Computed values

compound & space group & system & theory & remark & result \\
\hline
β-Si3N4(0001) with 6.0 F and 6.0 NH per nm² & - & C atom (in C4H10AlO; bonded to 3 H and C; one of 2 alike) of reacted AlMe2(OiPr) (split into C4H10AlFO (with F from the slab, on F) and CH3 (on Si)), coverage 0.67 per nm² & PBEsol ΔSCF on r2SCAN+rVV10 geometries & not checked against measurements; other products may be lower & core-level C 1s binding-energy shift (relative to C bonded to 3 H and C in gaseous AlMe2(OiPr)) -0.86 eV \\
(101) surface of α-cristobalite SiO$_2$ with a single-silanol density of 4.9 nm⁻² & - & C atom (in C7H12HfNO; bonded to 3 H and N; one of 2 alike) of the adsorbed product of the step O-Hf(C5H5)(NMe2)2* + H2O → O-Hf(C5H5)(NMe2)(OH)* + HNMe2 (earlier: HfCp(NMe2)3 binds at O-H and loses NMe2 as HNMe2), surface concentration Γ = 0.61 nm⁻² & PBEsol ΔSCF on r2SCAN+rVV10 geometries & not checked against measurements; the product may have lower forms & core-level C 1s binding-energy shift (relative to C bonded to 3 H and N in gaseous HfCp(NMe2)3) 0.26 eV \\
4H-SiC & - & Cl atom occupying a C lattice site (ClC), 4H polytype, charge +3, on the C site with 4 Si at 1.89 Å, atom: C with 4 Si at 1.82 to 1.91 Å, 3.2 Å from the defect & PBEsol ΔSCF on r2SCAN geometries & such values missed their lab check & core-level C 1s binding-energy shift (relative to the same site in the perfect crystal) 1.33 eV; core-level C 1s binding-energy shift (relative to the mean over C's sites in the perfect crystal) 1.30 eV \\
clean (010)-oriented NiSi surface (Pnma convention, b shorter than a and c) & - & C atom (bonded to O and 2 C, and to Si of the surface) of intact adsorbed acetone, surface concentration Γ = 0.89 nm⁻² & r2SCAN ΔSCF on r2SCAN+rVV10 geometries & not checked against measurements; the thin slab distorts; the surface is metastable, as it has a lower form & core-level C 1s binding-energy shift (relative to C bonded to O and 2 C in gaseous acetone, after adding the adsorbate-free surface's work function) -3.63 eV; initial-state part of the C 1s shift (relative to C bonded to O and 2 C in gaseous acetone, after adding the adsorbate-free surface's work function) -0.17 eV; final-state (screening) part of the C 1s shift (relative to C bonded to O and 2 C in gaseous acetone, after adding the adsorbate-free surface's work function) -3.46 eV \\
Mo(110) slab with a p(2×1) array of O adatoms in threefold-coordinated hollows (½ monolayer) & - & C atom (bonded to H and 2 C) of intact adsorbed hexafluoroacetylacetone (enol), surface concentration Γ = 0.89 nm⁻² & RPBE ΔSCF on r2SCAN+rVV10 geometries & not checked against measurements; at best metastable, as a reacted form is lower & core-level C 1s binding-energy shift (relative to C bonded to H and 2 C in gaseous Hhfac, after adding the adsorbate-free surface's work function) -2.49 eV \\
clean Ir(111) & - & C atom (bonded to H, N and C, and to Ir of the surface; one of 2 alike) of intact adsorbed pyridine, surface concentration Γ = 0.98 nm⁻² & PBEsol ΔSCF on r2SCAN+rVV10 geometries & not checked against measurements & core-level C 1s binding-energy shift (relative to C bonded to H, N and C in gaseous pyridine, after adding the adsorbate-free surface's work function) -0.81 eV \\
SiO$_2$/4H-SiC (polar faces, model 4) & - & C atom (bonded to 2 H at 1.08 to 1.09 Å and 2 C at 1.60 Å; bonded to the added H; 0.6 Å into the 4H-SiC from the interface at the Si face (0001) of 4H-SiC) at a regular C-C bond with added H (charge -1; 0.5 Å into the 4H-SiC from the interface at the Si face (0001) of 4H-SiC) in a stack & HSE06 ΔSCF & atoms' shifts narrowly missed their lab check; one small model of the interface; the named bond stays whole, and another breaks & core-level C 1s binding-energy shift (relative to the same atom without the defect) -1.86 eV \\
bare Si(100), with buckled dimers (p(2×2)) & - & C atom (bonded to H and 2 C, and to Si of the surface) of intact adsorbed Pt(MeCp)Me3, coverage 0.85 per nm² & HSE06 ΔSCF on r2SCAN+rVV10 geometries & not checked against measurements; partly dissociated, with a bond stretched by over 18%; at best metastable, as a reacted form is lower & core-level C 1s binding-energy shift (relative to C bonded to H, 2 C and Pt in gaseous Pt(MeCp)Me3, 1.41, 1.43 and 2.33 Å from its heavy neighbours) -0.75 eV \\
Ru(0001) with one hcp-bound O atom per four top-layer Ru atoms (2×2 periodicity) & - & C atom (bonded to 3 H and Al, and to Ru of the surface) of intact adsorbed AlMe3, surface concentration Γ = 0.99 nm⁻² & r2SCAN ΔSCF on r2SCAN+rVV10 geometries & not checked against measurements; partly dissociated, with a bond stretched by over 18%; at best metastable, as a reacted form is lower & core-level C 1s binding-energy shift (relative to C bonded to 3 H and Al in gaseous AlMe3, after adding the adsorbate-free surface's work function) -0.75 eV; initial-state part of the C 1s shift (relative to C bonded to 3 H and Al in gaseous AlMe3, after adding the adsorbate-free surface's work function) 2.18 eV; final-state (screening) part of the C 1s shift (relative to C bonded to 3 H and Al in gaseous AlMe3, after adding the adsorbate-free surface's work function) -2.93 eV \\
bare ($\bar{1}$11) surface of monoclinic HfO$_2$ & - & C atom (bonded to 3 H and Si; one of 6 alike) of intact adsorbed SiMe3(NHSiMe3), surface concentration Γ = 0.76 nm⁻² & r2SCAN ΔSCF on r2SCAN+rVV10 geometries & not checked against measurements; at best metastable, as a reacted form is lower & core-level C 1s binding-energy shift (relative to C bonded to 3 H and Si in gaseous SiMe3(NHSiMe3)) 0.26 eV; initial-state part of the C 1s shift (relative to C bonded to 3 H and Si in gaseous SiMe3(NHSiMe3)) 1.15 eV; final-state (screening) part of the C 1s shift (relative to C bonded to 3 H and Si in gaseous SiMe3(NHSiMe3)) -0.89 eV \\
clean Co(0001) & - & C atom (in C2H5S; bonded to 2 H, C and S) of reacted EtSH (split into C2H5S (on Co) and H (on Co)), surface concentration Γ = 1.19 nm⁻² & r2SCAN ΔSCF on r2SCAN+rVV10 geometries & not checked against measurements; other products may be lower & core-level C 1s binding-energy shift (relative to C bonded to 2 H, C and S in gaseous EtSH, after adding the adsorbate-free surface's work function) -1.63 eV; initial-state part of the C 1s shift (relative to C bonded to 2 H, C and S in gaseous EtSH, after adding the adsorbate-free surface's work function) 1.27 eV; final-state (screening) part of the C 1s shift (relative to C bonded to 2 H, C and S in gaseous EtSH, after adding the adsorbate-free surface's work function) -2.90 eV \\
clean Cu(111) & - & C atom (bonded to O and 2 C) of intact adsorbed acetone, surface concentration Γ = 1.14 nm⁻² & PBEsol ΔSCF on r2SCAN+rVV10 geometries & not checked against measurements & core-level C 1s binding-energy shift (relative to C bonded to O and 2 C in gaseous acetone, after adding the adsorbate-free surface's work function) -2.71 eV \\
monoclinic ZrO$_2$ & No. 14 & C interstitial defect (C$_\text{i}$), charge +2, atom: C with 2 O at 1.31 to 1.33 Å and 2 Zr at 2.37 to 2.64 Å, part of the defect & PBEsol ΔSCF on r2SCAN geometries & such values missed their lab check; less sure, as charge may have moved towards the hole & core-level C 1s binding-energy shift (relative to interstitial C at charge +4) -3.35 eV \\
clean surface of InGaZnO$_4$ in the amorphous phase & - & C atom (bonded to H, O and 2 C) of intact adsorbed AlMe2(OiPr), surface concentration Γ = 0.86 nm⁻² & HSE06 ΔSCF on r2SCAN+rVV10 geometries & not checked against measurements; one small patch, and a learned potential made the glass & core-level C 1s binding-energy shift (relative to C bonded to H, O and 2 C in gaseous AlMe2(OiPr)) 0.18 eV \\
pristine α-Al$_2$O$_3$(0001) & - & C atom (in C9H24HfN3; bonded to 3 H and N; one of 3 alike) of the adsorbed product of the step Hf(NEtMe)4 → Hf(NEtMe)3* + NEtMe*, surface concentration Γ = 0.73 nm⁻² & HSE06 ΔSCF on r2SCAN+rVV10 geometries & not checked against measurements; the product may have lower forms & core-level C 1s binding-energy shift (relative to C bonded to 3 H and N in gaseous Hf(NEtMe)4) -0.32 eV \\
Ge(100)-(2×1), with one H on each dimer atom & - & C atom (in C3H9Si; bonded to 3 H and Si; one of 3 alike) of the adsorbed product of the step Ge-H* + SiMe3(NMe2) → Ge-SiMe3* + HNMe2, coverage 0.78 per nm² & HSE06 ΔSCF on r2SCAN+rVV10 geometries & not checked against measurements; the product may have lower forms & core-level C 1s binding-energy shift (relative to C bonded to 3 H and Si in gaseous SiMe3(NMe2)) -0.89 eV \\
clean W(110) & - & C atom (bonded to 3 H and Si; one of 3 alike) of intact adsorbed SiMe3(NMe2), surface concentration Γ = 0.88 nm⁻² & PBEsol ΔSCF on r2SCAN+rVV10 geometries & not checked against measurements; the hole is probably overscreened in this small cell; a charge-transfer final state, so the main line may lie higher & core-level C 1s binding-energy shift (relative to C bonded to 3 H and Si in gaseous SiMe3(NMe2), after adding the adsorbate-free surface's work function) 0.34 eV \\
hydroxylated β-Ga2O3(010), with 5.8 terminal OH and 5.8 bridging OH per nm² & - & C atom (in C9H24HfN3; bonded to 3 H and N; one of 3 alike) of the adsorbed product of the step O-H* + Hf(NEtMe)4 → O-Hf(NEtMe)3* + HNEtMe, coverage 0.73 per nm² & r2SCAN ΔSCF on r2SCAN+rVV10 geometries & not checked against measurements; the product may have lower forms & core-level C 1s binding-energy shift (relative to C bonded to 3 H and N in gaseous Hf(NEtMe)4) -0.96 eV; initial-state part of the C 1s shift (relative to C bonded to 3 H and N in gaseous Hf(NEtMe)4) -0.29 eV; final-state (screening) part of the C 1s shift (relative to C bonded to 3 H and N in gaseous Hf(NEtMe)4) -0.67 eV \\
bare GaN(10-10) & - & C atom (in C3H9Si; bonded to 3 H and Si; C-Si 1.86 Å; one of 2 alike) of the adsorbed product of the step SiMe3(NMe2) → SiMe3* + NMe2*, coverage 1.01 per nm² & HSE06 ΔSCF on r2SCAN+rVV10 geometries & not checked against measurements; the product may have lower forms & core-level C 1s binding-energy shift (relative to C bonded to 3 H and Si in gaseous SiMe3(NMe2)) -1.12 eV \\
bare RuAl(110) & - & C atom (in C2H5S; bonded to 3 H and C) of reacted EtSH (split into C2H5S (on Ru) and H (on Ru)), coverage 1.00 per nm² & PBEsol ΔSCF on r2SCAN+rVV10 geometries & not checked against measurements; other products may be lower & core-level C 1s binding-energy shift (relative to C bonded to 3 H and C in gaseous EtSH, after adding the adsorbate-free surface's work function) -1.36 eV \\
clean NiAl(110) & - & C atom (in a molecule with no bond to the surface; bonded to 3 C and Ru; one of 2 alike) of intact adsorbed Ru(EtCp)2, surface concentration Γ = 1.08 nm⁻² & r2SCAN ΔSCF on r2SCAN+rVV10 geometries & not checked against measurements; the hole is probably overscreened in this small cell & core-level C 1s binding-energy shift (relative to C bonded to 3 C and Ru in gaseous Ru(EtCp)2, after adding the adsorbate-free surface's work function) -0.49 eV; final-state (screening) part of the C 1s shift (relative to C bonded to 3 C and Ru in gaseous Ru(EtCp)2, after adding the adsorbate-free surface's work function) -1.08 eV \\